Simulation summary

- Si3CGe2 (space group I-4m2), P substituting for C, 1 in 5: DFT (LDA) density of states within about 0.4 eV of the Fermi level 0.157 states/eV per atom
- Zr3CN2 (space group P-1), P substituting for C, 1 in 4: DFT (PBEsol) density of states within about 0.4 eV of the Fermi level 0.304 states/eV per atom
- PtCuAl4 (space group R-3m, No. 166), neutral Cu interstitial, calculated in a cell of 24 atoms: AM05 density of states within about 0.4 eV of the Fermi level 0.320 states/eV per atom
- ThCoSn (space group P-62m, No. 189), In replacing Sn, substituted fraction x = 1/9: DFT (r2SCAN) density of states within about 0.4 eV of the Fermi level 0.458 states/eV per atom
- C11b Cr2Al (space group I4/mmm): LAK density of states within about 0.4 eV of the Fermi level 0.666 states/eV per atom
- TaMoS3Se (space group P3m1, No. 156), P replacing S (site 3 of 3), substituted fraction x = 1/12: DFT (LDA) density of states within about 0.4 eV of the Fermi level 0.375 states/eV per atom
- CeIr2Si2 (space group P4/nmm), neutral Si vacancy (5-fold site), 30-atom cell: DFT (LDA) density of states within about 0.4 eV of the Fermi level 1.285 states/eV per atom, largest spin moment on one atom 0.000 μB
- In3GaN2As2 (space group P-4m2): DFT (PBEsol) density of states within about 0.4 eV of the Fermi level 0.177 states/eV per atom
- Ti3HfCN3 (space group R3m, No. 160), neutral vacant N site (site 3 of 3), calculated in a cell of 32 atoms: optB86b-vdW density of states within about 0.4 eV of the Fermi level 0.380 states/eV per atom
- InAlNSb (space group R3m, No. 160): DFT (PBEsol) (remark: doubtful) density of states within about 0.4 eV of the Fermi level 0.259 states/eV per atom
- NbVN2 (space group P-6, No. 174), neutral vacant Nb site (site 1 of 3), calculated in a cell of 36 atoms: DFT (PBEsol) density of states within about 0.4 eV of the Fermi level 0.237 states/eV per atom
- ordered W0.375Mo0.625N (space group Cm, No. 8), neutral vacant N site (site 3 of 6), calculated in a cell of 32 atoms: r2SCAN+SOC density of states within about 0.4 eV of the Fermi level 0.368 states/eV per atom
- MoReS3Te (space group P3m1, No. 156), Bi replacing Te, substituted fraction x = 1/4: optB88-vdW density of states within about 0.4 eV of the Fermi level 0.293 states/eV per atom
- TiTaNbC3 (space group Imm2, No. 44), neutral vacant C site (site 2 of 3), calculated in a cell of 30 atoms: DFT (PBEsol) density of states within about 0.4 eV of the Fermi level 0.308 states/eV per atom
- NiSi (space group Pmmn, No. 59), Cu replacing Ni, substituted fraction x = 1/16: r2SCAN+SOC density of states within about 0.4 eV of the Fermi level 0.291 states/eV per atom
- NiAl4 (space group C2/m, No. 12), neutral Al antisite on the Ni site, calculated in a cell of 30 atoms: DFT (PBEsol) density of states within about 0.4 eV of the Fermi level 0.394 states/eV per atom